DFT results

[RPBE] beryllium grain-boundary diffusion along the CSL Σ5 (310)[001] symmetric tilt boundary in face-centred cubic rhodium (remark: the same calculation in r2SCAN missed its lab check): E_m(Be_Rh–V_Rh) along [001] = 0.73 eV, E_m(Be_Rh–V_Rh) along [1-30] = 0.91 eV, E_m(Be_i) along [001], interstitial or interstitialcy = 1.41 eV, E_m(Be_i) along [1-30], interstitial or interstitialcy = 1.49 eV
[DFT (r2SCAN)] trigonal Ni2Al3 (space group P-3m1, No. 164), vacancy-assisted Nb migration, substitutional on the Ni site, paired with V_Ni (remark: not checked against measurements; an upper bound; activation energies built on it missed their lab check): in-plane migration barrier, (001) plane = 2.42 eV, upper limit on the migration energy for diffusion in all three dimensions = 2.92 eV, highest saddle-point energy for solute jumps, relative to the most stable solute–vacancy pair = 2.09 eV
[rev-vdW-DF2] S out-diffusion at Si-terminated NbSi2(10-12), S_sub → S_ads at 1.0 atoms nm⁻², minimum-energy sites, subsurface site taken within the first 2.15 Å (remark: not checked against measurements; a host atom moved far off its site; metastable, as a structure with a displaced host atom lies over 1 eV lower; a lower route may have been missed; rough, as the saddle is mainly a motion of other atoms; the saddle leads to a state with a displaced host atom): ZPE correction to the activation energy = -0.02 eV, kinetic prefactor (300 °C) = 6.3e+12 s⁻¹
[r2SCAN molecular dynamics] diamond(111), with one H on each top C atom, recoil ejection of C from the surface, surface-normal outward recoil, E_r = 25.55 eV, C with 4 C-C bonds to the surface, 1.59 Å below the topmost atom, lateral cell 0.88 nm², 0 K, one trajectory: ΔE_pot(t = 2.73 fs) = 3.85 eV, ΔE_pot(t = 5.81 fs) = 7.71 eV, ΔE_pot(t = 8.79 fs) = 10.62 eV, ΔE_pot(t = 13.24 fs) = 14.33 eV, ΔE_pot(t = 18.89 fs) = 18.13 eV, ΔE_pot(t = 27.67 fs) = 20.17 eV
[DFT-PBEsol] La-doped, O-deficient Pca2_1 HfO2 with La on 6.25% of cation sites and O vacancies on 1.56% (charge-compensating) plus 1.56% (uncompensated) of the O sites, no applied stress, one quasirandom Hf30La2O62 supercell, single-domain homogeneous reversal, Pbcm-mediated, O crossing from one side of the cation planes to the other (remark: the same calculation in r2SCAN+rVV10 missed its lab check; an electronic state is unsure; real films switch at far lower fields): forward intrinsic coercive field (maximum-slope estimate from the switching path) = 17.8 MV/cm, homogeneous-switching coercive field from the path's steepest slope, backward = 17.8 MV/cm
[HISS] interstitial Si near the interface of HfO2/SiO2 on Si(001), 2.6 Å into the amorphous SiO2 from interface 1, the upper (001) face of Si against SiO2, bonded to 2 O at charge +2, bonded to 1 O + 2 Si at charge -2 (remark: one site in one model; includes a wider rearrangement of the stack; the defect moves or rebonds away from this site; the same calculation in HSE06 missed its lab check): defect effective U parameter centered on charge state 0 = 1.56 eV
[HISS] wurtzite AlN (space group P63mc), As on Al's site, net spin 1 μB at charge -3 and 0 μB at charge -4 (remark: one charge is never the lowest (negative U); an unsure charge correction; such values missed their lab check): vertical electron photoionization energy of the defect in charge state -4 = 1.52 eV, vertical PL energy, valence band hole captured by the defect at q = -4 = 5.10 eV
[ωB97M-V/SMD//B3LYP-D4 with no outer waters] aqueous equilibrium [Hg(C2H5NO2)(OH)]⁺ + C2H4NO2⁻ + H2O ⇌ [Hg(C2H4NO2)2(H2O)2], ligand, in any protonation state: glycinate (remark: this method missed its lab check; the method's mean absolute error on like measurements is 9.3 log units): lg K for complex formation at 25 °C = 11.2, standard-state reaction Gibbs free energy (25 °C) = -64.1 kJ/mol
[r2SCAN+rVV10//rev-vdW-DF2] the reaction SiHCl3* → SiHCl2* + Cl* on Si-terminated tetragonal WSi2(112) precovered with 14.5 F per nm², 1.24 nm² cell (remark: the same calculation in rev-vdW-DF2 missed its lab check on clean surfaces' barriers; the layer has a lower arrangement that the search missed; the surface itself rearranges; counts from the reactant's rearranged layer; the top may be too high, as its layer is in a higher form than the reactant's; may include a further rebuilding of the surface; only an estimate, as no saddle converged): TS energy vs. gas-phase reactant = 2.22 eV
[TASK on r2SCAN geometries] AlAs (space group F-43m) doped with C to 1.4×10²¹ cm⁻³ (6.25% substitution of As), periodic dopants in charge state q = 0, undoped lattice parameters from r2SCAN, w/o SOC (remark: the same calculation in HSE06 missed its lab check): calculated dopant-induced band-gap change ΔE_g between host-derived band edges = -0.097 eV
[PBE0-D3(BJ)//ωB97X-D3(BJ)] abstraction Zn(CH3)2(g) + O(g) → Zn(CH2)(CH3)(g) + OH(g): ΔH_rxn at 298 K = -15.1 kJ/mol
[r2SCAN+rVV10] freestanding (010)-oriented HfO2 thin film 6 cation layers thick, cut from the ferroelectric orthorhombic Pca2_1 phase, polar axis c, 2×1 cell, bare, doped with 2 N for O and 1 O vacancy per 53 Å² cell, dopants in the outermost cation layer at the face with the higher vacuum level before doping (remark: not checked against measurements; the k-mesh can miss a band edge): IE at the face with the higher vacuum level in the undoped film = 7.68 eV, IE on the side of the slab with the lower vacuum level before doping = 7.98 eV, E_A at the face with the higher vacuum level prior to doping = 3.68 eV, electron affinity on the side that had the lower vacuum level in the undoped film = 3.98 eV, calculated bandgap (counting any surface states) = 4.01 eV
[ωB97M-V/C-PCM//B3LYP-D4] Si-Cl cleavage reaction between the HF2⁻ anion and halogen-etched silicon in aqueous media (cluster model: Si(SiH3)3-Cl), plus 4 explicit H2O, etchant conc. 1 M, proceeding associatively (remark: this method missed its lab check; rough, as its top isn't a saddle): ΔG‡(25 °C, largest rise from reactants or any earlier minimum) = 20.2 kJ/mol, log10 of the pseudo-first-order Eyring rate constant per bond in s⁻¹ at 25 °C and 1 mol/L etchant = 9.3
[PBE0-D3(BJ) on r2SCAN+rVV10 geometries] La2O3 in non-crystalline form, one He atom, lowest-energy site in one cell, centered 2.68 Å from the nearest atom of the pristine glass, shortest contact He–O 2.75 Å (remark: not checked against measurements; a learned potential made the glass): E_sol (vs. free gas, < 0 if bound) = 0.11 eV
[rev-vdW-DF2] bare Co(0001) surface, ordered monolayer of the phosphonic acid C18H39O3P (R-PO(OH)2 → RPO3* + H2, R = octadecyl), 3.17 molecules/nm², 1 per cell (remark: this kind of calculation missed its lab check): d_SAM (top uncoated-surface atom to top adsorbate atom, excl. H) = 15.1 Å
[DFT (r2SCAN)] In-Ga-O in the amorphous phase (In:Ga at. ratio 1:1), In atom (bonded to 6 O; 3.00 Å from the defect) at interstitial H (charge +1; as a hydroxyl; nearest metals In at 2.6 Å, In at 2.6 Å, In at 3.0 Å, In at 3.4 Å and In at 3.4 Å) (remark: not checked against measurements; a learned potential made the glass; without the cell's charged background, about 0.2 eV higher per unit of positive charge; with the core hole its sign may differ): initial-state In 1s core-level shift (CLS) from the mean In binding energy in the defect-free film = -0.22 eV, initial-state indium 1s core-electron binding energy minus that of the same atom without the defect = 0.31 eV
[ωB97M-V/C-PCM//B3LYP-D4] SiH3–GeH3 + H2O (aqueous Si–Ge cleavage assisted by H3PO4, SiGe cluster model), with 3 extra water molecules treated explicitly, 1 mol L⁻¹ etchant, direct pathway involving no adduct (remark: this method missed its lab check; in ωB97M-V/SMD it lies below a neighboring minimum, so is no barrier from that side): Gibbs free energy of TS2 (2 H transfers) relative to the separated reactants at 25 °C = 111.9 kJ/mol
[r2SCAN+rVV10] α-cristobalite SiO2 (101) with silanol number α_OH = 4.9 nm⁻² (single silanols), N atom (in a molecule with no bond to the surface; bonded to H and 2 C; accepting an H bond from O, donating an H bond to O) of intact adsorbed HNEtMe, coverage 0.61 × 10¹⁴ cm⁻² (remark: at best metastable, as a reacted form is lower): N–H bond length = 1.02 Å, N–C bond length = 1.47 Å, hydrogen-bond distance to the H of the donor O–H group = 1.43 Å, length of the hydrogen bond donated to oxygen, measured between H and the acceptor = 2.26 Å, height above the topmost non-hydrogen atom of the adsorbate-free surface = 1.6 Å
[r2SCAN with a full core hole] Ga-Zn-O in the amorphous phase (Ga:Zn at. ratio 2:1), O atom (neighbours Ga at 1.79 Å (which has 4 O), Ga at 1.88 Å (4 O), Zn at 1.94 Å (4 O)), quenched, defect-free, sample ID 8, 1 eV broadening applied, energy calibrant: measured ZnO peak (remark: not checked against measurements; a learned potential made the glass): O K-edge XAS peak cross-section (1st of 2 peaks) = 1.43 Mb, cross section at the 2nd of 2 maxima in the O K-edge NEXAFS = 0.40 Mb
[hybrid DFT (HSE06)] monoclinic InGaZnO4 (space group P2/m, No. 10), W–N defect pair (WIn–NO), Ga and Zn ordered in rows, charge +1, spin 1/2, on the In site with 6 O at a mean 2.19 Å and the O site with 1 Ga and 3 In at a mean 2.15 Å, about Cs symmetry, nucleus: O with 1 Ga at 1.96 Å and 3 In at 2.18 to 2.22 Å, 4.09 Å from the atom with the most spin, mean of 2 alike (remark: sensitive to the k-mesh): ¹⁷O A_iso = -7.29 MHz, axial component of the ¹⁷O hyperfine tensor, (A∥ − A_iso)/2 = -1.19 MHz, ¹⁷O quadrupolar coupling constant C_Q = -1.54 MHz, electric field gradient asymmetry parameter = 0.28, integrated spin magnetization in the atom's Voronoi volume = 0.007 electrons, s-orbital spin population in the atom's PAW sphere = 0.001 electrons
[RPBE on r2SCAN+rVV10 geometries] polar Pca2_1 ZrO2(001) slab between the (110) faces of two tungsten electrodes shorted together, 8 cation planes thick, bcc W strained to fit the film, abrupt single-domain model, polarization counted from cubic fluorite, with 1/2 O added and 1/2 H added for each outermost cation at its top interface, polarized toward the top interface (remark: not checked against measurements; includes any change in the interface's reconstruction): energy change from the stoichiometric interface relative to O2 and H2 at 0 K, uncorrected = -3.35 eV per OH added
[DFT (r2SCAN)] Ga-Zn-O in the amorphous phase (Ga:Zn at. ratio 1:1), O atom (bonded to 1 Ga and 2 Zn; to 2 Ga and 2 Zn without the defect; 3.23 Å from the defect) at interstitial H (charge -1; as a hydroxyl; nearest metals Zn at 2.2 Å, Zn at 2.5 Å, Ga at 2.7 Å, Ga at 2.8 Å and Ga at 3.0 Å) (remark: not checked against measurements; a learned potential made the glass; metals trap two of the electrons; without the cell's charged background, about 0.2 eV higher per unit of positive charge; with the core hole its sign may differ): initial-state O 1s core-level shift (CLS) from the mean O binding energy in the defect-free film = -0.17 eV, initial-state oxygen 1s core-electron binding energy minus that of the same atom without the defect = 0.00 eV
[DFT (r2SCAN)] amorphous In-Zn oxide (In:Zn = 5:1), O atom (bonded to 4 In; 2.58 Å from the defect) at an O vacancy (charge +2; the missing O was bonded to 3 In; nearest metals In at 2.3 Å, In at 2.5 Å, In at 3.2 Å, In at 3.6 Å and In at 3.7 Å) (remark: not checked against measurements; a learned potential made the glass; includes a lasting rearrangement of the glass; without the cell's charged background, about 0.2 eV higher per unit of positive charge; with the core hole its sign may differ): initial-state O 1s core-level shift (CLS) from the mean O binding energy in the defect-free film = 0.55 eV, initial-state oxygen 1s core-electron binding energy minus that of the same atom without the defect = 0.06 eV
[PBEsol (partly with r2SCAN force constants) + T-matrix and Boltzmann transport] c-BAs, Na at the B position (NaB), q = -2, Na relaxed off-site to a vacancy–interstitial-like geometry, no electron–phonon scattering, defect density 1e20 cm⁻³ (remark: the same calculation in r2SCAN missed its lab check on dopants that give free carriers; from a small supercell, whose images affect the defect strongly; rough, as a distortion around the defect is nearly unstable): phononic thermal conductivity k_ph at 200 K = 118 W/(m·K), phononic thermal conductivity k_ph at 400 K = 75.9 W/(m·K), phononic thermal conductivity k_ph at 600 K = 61.1 W/(m·K)
[r2SCAN with semicore states] amorphous In-Ga-Zn oxide (In:Ga:Zn = 1:2:1), In atom (bonded to 6 O at 2.11 to 2.38 Å) (the lower in coupling of 2 such), defect-free, quenched sample 7 (remark: such values missed their lab check, which had only other elements; a learned potential made the glass): ¹¹⁵In NMR quadrupolar coupling parameter C_Q = 150 MHz
[LAK on r2SCAN geometries] Ga-Zn-O in the amorphous phase (Ga:Zn at. ratio 1:2), Zn atom (neighbours O at 1.92, 1.94, 1.99 and 2.05 Å; nearest metal Zn at 2.72 Å; 4.99 Å from the defect) at an O vacancy holding one H (charge 0; as H on metal; the missing O was bonded to 1 Ga and 3 Zn; nearest metals Ga at 1.7 Å, Zn at 2.0 Å, Zn at 2.8 Å, Zn at 3.1 Å and Ga at 3.5 Å) (remark: not checked against measurements; a learned potential made the glass; the structure isn't a minimum in HSE06; it may ionize in a larger cell; the isotropic part lacks core polarization; this form is never the stable one in HSE06): isotropic value of the ⁶⁷Zn hyperfine A tensor = 17.7 MHz, principal value of A(⁶⁷Zn) with the smallest magnitude = 17.2 MHz, intermediate-magnitude ⁶⁷Zn A-tensor principal component = 17.4 MHz, principal ⁶⁷Zn HFCC (largest in magnitude) = 18.5 MHz
[RPBE] a 3-atom Ni cluster on bare RuO2(110), unreacted with the surface (remark: the same calculation in r2SCAN+rVV10 missed its lab check; rests on an intact structure that is metastable against reacting with the surface; the slab's magnetism may be an artefact): total energy difference, heaped or upright configuration minus flat-lying configuration = 0.33 eV
[r2SCAN-D4//ωB97X-D3(BJ)] post-reaction complex of the ligand exchange Al(CH3)2Cl + SnCl4 → Al(CH3)Cl2 + Sn(CH3)Cl3 in the gas phase, total electron spin 0 (remark: not checked against measurements): ΔH(298 K) relative to separated reactants = -149.8 kJ/mol
[r2SCAN+rVV10] clean Ti(0001) surface, Hf atom (in Cl2Hf; bonded to 2 Cl, and to 5 Ti of the surface) of reacted HfCl4 (split into Cl2Hf (on Ti) and 2 × Cl (on Ti)), coverage 0.84 × 10¹⁴ cm⁻² (remark: other products may be lower): Hf–Cl bond length = 2.51 Å, shortest Hf(adsorbate)–Ti(surface) bond length = 2.48 Å, longest adsorbate–surface Hf–Ti bond = 3.29 Å, height above the topmost non-hydrogen atom of the adsorbate-free surface = 1.9 Å
[rev-vdW-DF2 on r2SCAN+rVV10 geometries] one H atom on free-standing monolayer 1H-MoS2 with O in place of one S of the upper face, at the transition state for passing through: total spin magnetic moment = 1 μ_B
[hybrid DFT (HSE06)] substitutional La_Si near the interface of Si4O5N2 with an Si(001) substrate, z = 1.5 Å into a-Si4O5N2 (z = 0 at interface 2), bonding neighbors: 1 N, 3 O (remark: one site in one model; this method missed its lab check): defect effective U parameter centered on charge state 0 = 0.76 eV
[DD-PBE0 on HSE06 geometries] GaAs, H–S defect pair (H_{i}–S_{As}), charge +1, spin 1/2, about C3v symmetry, nucleus: As with 4 Ga at 2.44 to 2.45 Å, 8.52 Å from the atom with the most spin, mean of 3 alike (remark: this charge is never the stable one): integrated spin magnetization in the atom's Voronoi volume = 0.014 electrons